| formula | symmetry | system | theory | calculated E_gap [eV] |
|---|---|---|---|---|
| Co1 Si2 | I4/mcm | - | hybrid DFT (HSE06) | 0.00 |
| Pb2 S1 Te1 | R3m | +1% biaxial strain in the (0001) plane, other dimensions held | DFT (r2SCAN) | 0.91 |